DFT results

* LiBaAs [P6̄m2, No. 187]: r2SCAN+rVV10 atomic volume 26.8 Å³/atom
* LiPbBr₃ [Cmcm, No. 63]: r2SCAN computed energy band gap 3.61 eV
* AgMgCl₃ [R3̄, No. 148]: r2SCAN net magnetic moment μ 0.00 μB per atom
* Be₂Al₂SnO₇(101̄4) surface [R32, No. 155]: HSE06, with the vacuum from r2SCAN+rVV10 HSE06 depth of the valence band maximum below the vacuum level 9.38 eV, electron affinity (EA) from the HSE06 hybrid functional 4.79 eV
* Ti3Hg4C2 [R-3m]: r2SCAN volumetric mass density 11.00 g cm⁻³, E_coh per atom 3.98 eV atom⁻¹, N(EF) 0.338 per eV per atom
* BN [Fmm2]: r2SCAN+rVV10 volumetric mass density 2.32 g cm⁻³, energy above the convex hull of competing phases -1248 meV per atom; vs measured: BN (hexagonal B12): density 2.25 g/cm³ (X-ray density)
* WSe₂ grown in a hydrogen ambient (10^−4 bar, 1100 °C, anion share 0.75) with Nb at a doping level of 10^20.7 cm⁻³ and given a post-growth anneal at 675 °C: VASP (PBEsol) log10 of the p-type carrier density in 1/cm³ 20.70, acceptor ionization energy EA 0.0789 eV, base-10 logarithm of the equilibrium solubility in cm⁻³ 21.22, dopant supersaturation -0.374 eV
* HfNi5 [F-43m]: r2SCAN formation energy from the elements -0.32 eV atom⁻¹
* MgZnSe2 [P-4m2]: r2SCAN+rVV10 net magnetic moment μ 0.00 μB per atom
* ThNiSn(101) surface [Pnma, No. 62]: r2SCAN E_ads of intact CH₄ with the calculation's own functional -0.23 eV, E_ads(dissociated CH₄, adjacent fragments, this run's functional) -0.31 eV
* PuPd₂ [I4/mmm, No. 139]: PBEsol atomic volume 18.9 Å³/atom
* YCo2B2C [I4/mmm], interstitial H: r2SCAN H binding energy (one added atom) -0.34 eV, relaxation volume Ω_rel of an interstitial hydrogen atom 0.9 Å^3, change in total magnetic moment of the cell on adding one H atom 0.70 μB
* Lu₂Ru₅B₄ [Fmmm, No. 69]: r2SCAN volumetric mass density 10.16 g cm⁻³, energy above the convex hull of competing phases 76 meV per atom, E_coh per atom 6.42 eV atom⁻¹, N(EF) 0.63 per eV per atom
* La-first Y₃Si₅/Si interface at a doping concentration of 2 × 10²⁰ cm⁻³: our DFT code (PBE) electron injection barrier 0.237 eV, work per unit area to separate the interface into two free surfaces 2.76 J m⁻², depth of the Fermi energy within the bands of the slab itself 0.00 eV, log₁₀ ρc (p-type) -8.54 Ω cm²
* LiAlGeO₄(010) surface [Imma, No. 74]: r2SCAN E_surf 2.32 J m⁻²
* BaReOsP₂ [P4/nmm, No. 129]: PBE volumetric mass density 9.34 g cm⁻³, energy above the convex hull of competing phases 38 meV per atom, E_coh per atom 5.63 eV atom⁻¹, N(EF) 0.58 per eV per atom
* Sb dissolved in Ag at 228 °C: PBEsol barriers and modes in the five-frequency model log10 impurity diffusivity [cm^2/s] -17.70
* RbYO2 [P63/mmc]: r2SCAN volumetric mass density 5.03 g cm⁻³, E_coh per atom 5.59 eV atom⁻¹
* Ca₃Bi₂Cl₁₂ [P312, No. 149]: HSE06 computed energy band gap 4.84 eV
* ThPb [Fm-3m]: r2SCAN net magnetic moment μ 0.00 μB per atom
* CeRu₂OsB₂(010) surface [Cmmm, No. 65]: r2SCAN+rVV10 E_surf 2.76 J m⁻²
* Zr2P3Te [P4mm]: r2SCAN volumetric mass density 5.76 g cm⁻³, E_coh per atom 4.95 eV atom⁻¹, N(EF) 0.227 per eV per atom
* Ta7Mo2Tl [P4/nmm]: r2SCAN+rVV10 formation energy from the elements 0.01 eV atom⁻¹
* CdCl2-type CdBr₂ [R3̄m, No. 166]: HSE06 computed direct band gap 4.21 eV; vs measured: band gap 4.5 eV